- mohite (dicopper tin trisulfide): r²SCAN mean phonon frequency (Cu) 112 cm-1, mean phonon frequency (Sn) 133 cm-1, mean phonon frequency (S) 257 cm-1
- Fe6GeSi (space group P4/mmm, tetragonal): r²SCAN mean phonon frequency (Fe) 212 cm-1, mean phonon frequency (Ge) 174 cm-1, mean phonon frequency (Si) 264 cm-1
- CaGe(BO3)2 (space group R-3): r²SCAN mean phonon frequency (Ca) 212 cm-1, mean phonon frequency (Ge) 283 cm-1, mean phonon frequency (B) 908 cm-1, mean phonon frequency (O) 538 cm-1
- Co2TiSi (space group Fm-3m): r²SCAN mean phonon frequency (Co) 209 cm-1, mean phonon frequency (Ti) 280 cm-1, mean phonon frequency (Si) 314 cm-1
- ScCrTeO6 (space group P-31c): r2SCAN+U mean phonon frequency (Sc) 251 cm-1, mean phonon frequency (Cr) 334 cm-1, mean phonon frequency (Te) 260 cm-1, mean phonon frequency (O) 479 cm-1
- BaSr2F6 (space group I4/mmm, tetragonal): r²SCAN mean phonon frequency (Ba) 116 cm-1, mean phonon frequency (Sr) 143 cm-1, mean phonon frequency (F) 238 cm-1
- GeSeS (space group P2_1/c, monoclinic): r2SCAN+rVV10 mean phonon frequency (Ge) 206 cm-1, mean phonon frequency (Se) 141 cm-1, mean phonon frequency (S) 250 cm-1
- thenardite-type silver(I) sulfate: r²SCAN mean phonon frequency (Ag) 80 cm-1, mean phonon frequency (S) 650 cm-1, mean phonon frequency (O) 472 cm-1
- Ti2GeSi (space group P2_1/m, monoclinic): r²SCAN mean phonon frequency 253 cm-1, Debye temperature of the mean phonon frequency 486 K, widest phonon gap 21 cm-1, zero point energy 47.1 meV/atom, isochoric specific heat at 298 K 0.444 J/(g K)
- Ga2TeS2 (space group Cc, monoclinic): r2SCAN+rVV10 mean phonon frequency (Ga) 173 cm-1, mean phonon frequency (Te) 117 cm-1, mean phonon frequency (S) 244 cm-1
- MgZrO3 (magnesium zirconate) (space group R3c, rhombohedral): r²SCAN mean phonon frequency (Mg) 321 cm-1, mean phonon frequency (Zr) 228 cm-1, mean phonon frequency (O) 434 cm-1
- YAgGe (space group F-43m, cubic): r²SCAN mean phonon frequency 134 cm-1, Debye temperature of the mean phonon frequency 257 K, widest phonon gap 11 cm-1, zero point energy 24.9 meV/atom, isochoric specific heat at 298 K 0.267 J/(g K)
- AgInTeSe (space group R3m): r2SCAN+rVV10 mean phonon frequency 107 cm-1, Debye temperature of the mean phonon frequency 204 K, widest phonon gap 12 cm-1, zero point energy 19.8 meV/atom, isochoric specific heat at 298 K 0.226 J/(g K)
- BaAuSn3 (space group I4mm, tetragonal): r²SCAN mean phonon frequency (Ba) 67 cm-1, mean phonon frequency (Au) 73 cm-1, mean phonon frequency (Sn) 106 cm-1
- LaZrO2N (space group Pnma, orthorhombic): r²SCAN mean phonon frequency (La) 119 cm-1, mean phonon frequency (Zr) 219 cm-1, mean phonon frequency (O) 376 cm-1, mean phonon frequency (N) 429 cm-1
- KMgTiCl6 (space group C2/c, monoclinic): r2SCAN+U+rVV10 mean phonon frequency (K) 113 cm-1, mean phonon frequency (Mg) 238 cm-1, mean phonon frequency (Ti) 228 cm-1, mean phonon frequency (Cl) 166 cm-1
- Ba3P6O6N8 (space group P-3, trigonal): r²SCAN mean phonon frequency (Ba) 97 cm-1, mean phonon frequency (P) 595 cm-1, mean phonon frequency (O) 489 cm-1, mean phonon frequency (N) 662 cm-1
- TlAgZnF6 (space group P-31c, trigonal): r²SCAN mean phonon frequency (Tl) 109 cm-1, mean phonon frequency (Ag) 83 cm-1, mean phonon frequency (Zn) 183 cm-1, mean phonon frequency (F) 259 cm-1
- K3Ta3O6(BO3)2 (space group P-62m, hexagonal): r²SCAN mean phonon frequency (K) 129 cm-1, mean phonon frequency (Ta) 184 cm-1, mean phonon frequency (B) 904 cm-1, mean phonon frequency (O) 452 cm-1
- SrBiO2F (space group P2_1/m, monoclinic): r²SCAN mean phonon frequency (Sr) 139 cm-1, mean phonon frequency (Bi) 115 cm-1, mean phonon frequency (O) 383 cm-1, mean phonon frequency (F) 204 cm-1
- BaGa2SiO6 (space group C2/c, monoclinic): r²SCAN mean phonon frequency (Ba) 103 cm-1, mean phonon frequency (Ga) 248 cm-1, mean phonon frequency (Si) 608 cm-1, mean phonon frequency (O) 467 cm-1
- ZrNBr (space group R-3m): r2SCAN+rVV10 mean phonon frequency (Zr) 217 cm-1, mean phonon frequency (N) 539 cm-1, mean phonon frequency (Br) 128 cm-1
- Pr3Al4Si6 (space group P-3m1, trigonal): r²SCAN mean phonon frequency (Pr) 109 cm-1, mean phonon frequency (Al) 254 cm-1, mean phonon frequency (Si) 275 cm-1
- Ba2Sn (space group Pnma, orthorhombic): r²SCAN mean phonon frequency 71 cm-1, Debye temperature of the mean phonon frequency 136 K, widest phonon gap 0 cm-1, zero point energy 13.2 meV/atom, isochoric specific heat at 298 K 0.188 J/(g K)